Calculated properties

When a surface Ge atom (bonded to 3 Si, and to Al of the adsorbate; 0.3 Å below the adsorbate-free surface's top heavy atom) beside reacted AlMe3 (split into C2H6Al (on Ge and Si) and CH3 (on Si)) on Si₀.₅Ge₀.₅(100)-p(2×2) (clean, asymmetric-dimer model) (surface coverage 0.82 nm⁻²) is calculated with r2SCAN ΔSCF on r2SCAN+rVV10 geometries (remark: its lab check passed, but had no case like this; one random arrangement of the alloy; a 3p hole stands in for the 3d one; other products may be lower), the core-level Ge 3d5/2 binding energy (from the vacuum level of the adsorbate-free surface, calibrated to one measured line) is 33.87 eV, the core-level Ge 3d5/2 binding-energy shift (relative to the substrate's own line) is -0.04 eV, the initial-state part of the Ge 3d5/2 shift (relative to the substrate's own line) is -0.06 eV and the final-state (screening) part of the Ge 3d5/2 shift (relative to the substrate's own line) is 0.02 eV.